With PBEsol, we obtain for Mo2NiCo (space group No. 156) a formation energy of 0.23 eV per atom. With MACE-MPA-0 (machine-learned potential), we obtain for Be3ZnO4 (space group No. 6) a formation energy of -2.45 eV per atom. Calculations on tungsten(VI) sulfide (WS3) (space group No. 113) with PBE+D3(BJ) yield a formation energy of -0.24 eV per atom. With PBEsol, we obtain for HfPbGeSiO8 (space group No. 3) a formation energy of -2.09 eV per atom. Calculations on Rb2Fe2Si2O7 (space group P-31m) with PBE+U yield a formation energy of -2.25 eV per atom. With SCAN, we obtain for Sr2RuTaO6 (space group No. 123) (remark: doubtful: it includes the strain energy of another functional's geometry) a formation energy of -2.77 eV per atom. Calculations on InSc2N3 (space group No. 71) with PBEsol yield a formation energy of -1.30 eV per atom. Calculations on In3Sn (space group No. 65) with LDA yield a formation energy of 0.00 eV per atom. Calculations on A15 V3Sn with SevenNet-0 (machine-learned potential) yield a formation energy of -0.06 eV per atom. Experiment gives it a formation enthalpy of -66.9 kJ/mol (cubic, 298 K). With PET-OMAD-S (machine-learned potential), we obtain for Ga2AlP2Sb (space group P3m1) a formation energy of -0.29 eV per atom. With PBE, we obtain for RbAgBrI (space group No. 160) a formation energy of -0.99 eV per atom. Calculations on Au3In5Sn3Sb (space group No. 38) with PBE (remark: doubtful: it includes the strain energy of another functional's geometry) yield a formation energy of -0.09 eV per atom. Calculations on stannite-type copper zinc tin selenide with PET-MAD-S 1.6 (machine-learned potential) yield a formation energy of -0.48 eV per atom. In the lab, Cu2ZnSnSe4 (I-4) shows a formation enthalpy of -391.91 kJ/mol (298 K, calorimetry from elements). With PBE, we obtain for Pb2CdSe3 (space group No. 164) a formation energy of -0.53 eV per atom. With WC, we obtain for ReO3-type tungstia a formation energy of -2.19 eV per atom. Experimentally, it has a formation enthalpy of -843 kJ/mol (ReO3 type). With RPBE, we obtain for La2Rh2In (space group No. 127) a formation energy of -0.69 eV per atom. Calculations on LuY2N3 (space group P-3m1) with MACE-MPA-0 (machine-learned potential) yield a formation energy of -1.80 eV per atom. With PBE, we obtain for Sc3In2GaN6 (space group No. 146) a formation energy of -0.84 eV per atom. Calculations on Ru4Pt (space group No. 164) with PBE yield a formation energy of 0.00 eV per atom. Calculations on Hf2TaC3 (space group I4/mmm) with PET-MAD-S 1.6 (machine-learned potential) yield a formation energy of -1.01 eV per atom. With SCAN, we obtain for CsMoF3 (space group No. 221) (remark: doubtful: it includes the strain energy of another functional's geometry) a formation energy of -2.02 eV per atom. With rev-vdW-DF2, we obtain for WNbSe2Te2 (space group No. 156) a formation energy of -0.45 eV per atom. Calculations on SnCSi2O8 (space group C2) with PW91 (remark: doubtful: it includes the strain energy of another functional's geometry) yield a formation energy of -1.97 eV per atom. With LDA, we obtain for PbGePAs (space group R3m) a formation energy of 0.10 eV per atom. Calculations on MgCd2S3 (space group No. 156) with SevenNet-l3i5 (machine-learned potential) yield a formation energy of -0.89 eV per atom. With WC, we obtain for ordered Hf0.5Zr0.5GeO4 (space group No. 8) (remark: doubtful: it includes the strain energy of another functional's geometry) a formation energy of -2.55 eV per atom. With LDA, we obtain for Cu3Sn (space group No. 187) a formation energy of 0.33 eV per atom. In the lab, Cu3Sn (phase not stated) shows a formation enthalpy of -8 kcal/mol (298 K). With PET-OMat-S (machine-learned potential), we obtain for ZrVSi4 (space group No. 22) a formation energy of -0.43 eV per atom. With r²SCAN, we obtain for CrCuTe2 (space group No. 123) (remark: doubtful: it includes the strain energy of another functional's geometry) a formation energy of -0.13 eV per atom. With PBE, we obtain for IrCu2NiAl4 (space group Pmm2) (remark: doubtful: it includes the strain energy of another functional's geometry) a formation energy of -0.48 eV per atom. Calculations on HfTa2Nb2N5 (space group No. 139) with PBEsol+SOC (remark: doubtful: it includes the strain energy of another functional's geometry) yield a formation energy of -1.27 eV per atom. With LDA, we obtain for ordered WSe1.5Te0.5 (space group No. 44) (Imm2-type order, 36% pairs of dissimilar atoms) (remark: doubtful: it includes the strain energy of another functional's geometry) a formation energy of -0.42 eV per atom.